DFT results

With r2SCAN, we obtain for the radium titanium oxide RaTiO$_{3}$ (Cmc2$_{1}$) an E$_{f}$ of -3.3 eV per atom.
Calculations on the sodium lithium oxide NaLiO (C2/m) with r2SCAN yield a net magnetic moment μ of 0.0 μB per atom.
Calculations on the cesium gold selenide CsAuSe (I4/mmm) with HSE06 yield a theoretical E$_{gap}$ of 2.1 eV.
Calculations on ScTaPt2Sn2 (I-42d) with r2SCAN yield a mean atomic volume of 21 Å³/atom.
With PBEsol+DMFT at 600 K with a fixed double counting, paramagnetic, we obtain for the manganese aluminum silicide Mn$_{4}$Al$_{5}$Si$_{3}$ (P4mm) (double counting: fixed, kelvin: 600) a theoretical paramagnetic-phase band gap from dynamical mean-field theory of 0.0 eV, an effective mass enhancement from dynamical mean-field theory of 1.5, a γ$_{DMFT}$ per f.u. of 32.4 mJ/(mol K²), a largest long-lived local moment along one axis in paramagnetic DMFT of 0.5 Bohr magnetons and a largest unscreened (instantaneous) local moment along one axis within DMFT of 1.85 Bohr magnetons.
With r2SCAN+rVV10, we obtain for the cesium rubidium telluride CsRbTe (P-62m) a net magnetic moment μ of 0.0 μB per atom.
Calculations on Nb2Ni6Be9Ga2 (R-3m) with r2SCAN yield a net magnetic moment μ of 0.0 μB per atom.
Calculations on CeNi2B2C (I4/mmm) with r2SCAN yield an E$_{f}$ of -0.5 eV per atom.
Calculations on the rubidium calcium hydride Rb$_{2}$CaH$_{4}$ (I4/mmm) (compare: mixture) with RPBE yield an electronic band gap from the Hammer–Hansen–Nørskov (RPBE) functional of 3.51 eV.
Calculations on HfW$_{2}$O$_{8}$ (hafnium tungstate) (P2/c) with r2SCANh yield a theoretical E$_{gap}$ of 4.7 eV.
With HSE06, we obtain for RbFe(CO3)2 (R-3m) a largest site-resolved magnetic moment of 4.09 Bohr magnetons, a μ_0M_s of 0.00 T and a lowest energy among non-FM spin configurations, referenced to FM of -28 meV per magnetic atom.
With PBE, we obtain for GdHS (P-6m2) a net magnetic moment μ of 0.0 μB per atom.
Calculations on the manganese iron phosphide MnFeP$_{2}$ (P2$_{1}$/m) with r2SCAN yield a lowest energy among non-FM spin configurations, referenced to FM of -75 meV per magnetic atom.
With PBE, we obtain for the uranium tungsten boride UWB$_{4}$ (Cmmm) a net magnetic moment μ of 0.2 μB per atom.
Calculations on Ti5SnC3S (R3m) with r2SCAN yield an E$_{f}$ of -1.1 eV per atom.
With PBE, we obtain for NbOCl$_{2}$ (niobium oxide dichloride) (C2/m) a calculated density of 3.09 g/cm³ and a cohesive energy E$_{c}$ of 5.10 eV per atom.
Calculations on the mercury gold sulfide Hg$_{3}$Au$_{2}$S$_{4}$ (C222) with r2SCAN+rVV10 yield a calculated density of 8.41 g/cm³, an E$_{compound}$ − E$_{competing}$ phases of 99 meV per atom, a cohesive energy E$_{c}$ of 2.55 eV per atom and a total DOS at the Fermi energy of 0.04 per eV per atom.
Calculations on the silver magnesium fluoride Ag$_{6}$Mg$_{3}$F$_{10}$ (Cmmm) with r2SCAN yield a net magnetic moment μ of 0.0 μB per atom.
With r2SCAN+rVV10, we obtain for NbS2Br2 (P-1) a mean atomic volume of 24 Å³/atom.
Calculations on VOF (vanadium(III) oxyfluoride) (Pnma) with r2SCAN+U yield a largest site-resolved magnetic moment of 1.52 Bohr magnetons, a μ_0M_s of 0.65 T and a lowest energy among non-FM spin configurations, referenced to FM of 3 meV per magnetic atom.
Calculations on Li5Be4N3 (R-3m) with r2SCAN yield an E$_{f}$ of -0.7 eV per atom.
Calculations on Eu2SiS4 (P21) with r2SCAN+rVV10 yield an E$_{f}$ of -1.8 eV per atom.
With HSEsol, we obtain for the sodium aluminum sulfide NaAlS$_{2}$ (R-3m) a net magnetic moment μ of 0.0 μB per atom.
Calculations on BeTe (beryllium telluride) (P6$_{3}$mc) with r2SCAN yield a mean atomic volume of 23 Å³/atom.
Calculations on CsFeSnTe3 (Fmmm) with r2SCAN+rVV10 yield an E$_{f}$ of -0.5 eV per atom.
With r2SCAN, we obtain for the barium magnesium fluoride Ba$_{2}$MgF$_{6}$ (I4/mmm) a calculated density of 5.15 g/cm³, an E$_{compound}$ − E$_{competing}$ phases of 6 meV per atom and a cohesive energy E$_{c}$ of 5.30 eV per atom.
Calculations on the cadmium manganese chloride CdMn$_{2}$Cl$_{6}$ (P-31m) with r2SCAN+rVV10 yield a net magnetic moment μ of 0.0 μB per atom.
Calculations on BeB$_{2}$C$_{2}$ (Cc) with a learned potential, Reuss's bound at 300 K, on a structure that the potential relaxed and DFT didn't yield a Reuss-averaged bulk modulus B$_{R}$ at 300 K (ML potential) of 135.8 GPa.
Calculations on L21 Au2InSm with PBE yield a bulk elastic modulus of 86 GPa.
With r2SCAN+D4, we obtain for Hg$_{3}$SeS$_{2}$ (C2) an E$_{f}$ of -0.2 eV per atom.
Calculations on Mn2Fe2Zn (P4/nmm) with r2SCAN yield a mean atomic volume of 13 Å³/atom.
Calculations on Li3Ba3Pb2Bi (P-6m2) (no spin) with r2SCAN yield an E$_{f}$ of -0.7 eV per atom.